We ran HSE06 on substitutional niobium on the tantalum site (site 3 of 4) in Ta4V2C3 [P3m1, No. 156] (substituted fraction x = 1/16) and found that its density of states within about 0.4 eV of the Fermi energy is 0.272 states/eV per atom.
When Zr5NiSb3 [P63/mcm, No. 193] is calculated with HSEsol, the density of states within about 0.4 eV of the Fermi energy is 0.499 states/eV per atom.
When a neutral Y interstitial in YCuIn5 [P4/mmm] (28-atom cell) is calculated with r2SCAN+D3(BJ)-ATM, the density of states within about 0.4 eV of the Fermi energy is 0.357 states/eV per atom.
We ran HISS on substitutional titanium on the niobium site (site 4 of 4) in TaNbN2 [P3m1, No. 156] (with 8.33% titanium) and found that its density of states within about 0.4 eV of the Fermi energy is 0.148 states/eV per atom.